First-principles data

| Crystal | System | Functional | Remark | Average length of the bonds to antimony [angstrom] | Effective CN of Sb atoms | Average length of the bonds to zinc [angstrom] | Effective CN of Zn atoms |
|---|---|---|---|---|---|---|---|
| (Zn, Sb) co-doped anatase TiO₂ (4 Zn_Ti + 8 Sb_Ti in 12 f.u.) | minimum-energy configuration among those examined, no residual stress, sp. gr. Cm | r2SCAN+rVV10 | not checked against measurements | 1.986 | 5.9 | 2.068 | 5.8 |